Computed values

Formula	Case	Method	Remark	Ground-state QTAIM charge of Rh [e]	net Bader charge of the core-ionized rhodium atom, core-hole charge included [e]
bare Rh(111)	surface Rh atom (bonded to 9 Rh, and to Si of the adsorbate; 0.1 Å above the adsorbate-free surface's top heavy atom) beside reacted SiHCl3 (split into Cl2Si (on Rh), H (on Rh) and Cl (on Rh)), coverage 1.01 per nm²	r2SCAN on r2SCAN+rVV10 geometries	other products may be lower	-0.40	-0.44